Simulation summary

Pd in contact with CdSe(0001)
functional: r2SCAN with HSE06 band edges
remark: this method failed a lab check: a barrier's change between two contacts on one III–V crystal; this method failed a lab check: a barrier's change between two nitrides or other such compounds on Si or Ge
barrier height ΦBn: 0.0821 eV
barrier height ΦBp: 1.33 eV
expt.: Pd on CdSe: Schottky barrier for electrons = 0.42 eV (n-type)

Pbca PdSe2(001) on F-43m CdSe(110)
functional: r2SCAN+rVV10
work of interfacial separation: 0.265 J/m2
minimum distance across the interface d_min: 3.08 Å
interface dipole: -0.150 eV

In2AlN3 (Cmc21, No. 36)
functional: r2SCAN+rVV10
shear modulus G: 75 GPa
elastic modulus (E): 195 GPa

MgAl2Se4(0001) on a RbHoS2(0001) substrate
functional: r2SCAN+rVV10
work of interfacial separation: 0.198 J/m2
minimum distance across the interface d_min: 3.79 Å
interface dipole: 1.87 eV

Sr3SiO(001) grown on SrTiO3(110)
functional: r2SCAN+rVV10 with HSE06 band edges
VBM of Sr3SiO relative to SrTiO3: 3.51 eV
CBM of Sr3SiO relative to SrTiO3: 0.859 eV

Nb2AlC(0001) on a Sb2Te3(0001) substrate
functional: r2SCAN+rVV10
minimum distance across the interface d_min: 2.72 Å
interface dipole: 0.491 eV

MgB9N(0001) on an IrF3(01-12) substrate
functional: r2SCAN+rVV10
work of interfacial separation: 2.29 J/m2
minimum distance across the interface d_min: 1.64 Å
interface dipole: -3.00 eV

InGaTe3 (Cc)
functional: r²SCAN
total magnetic moment per atom: 0.00 μB per atom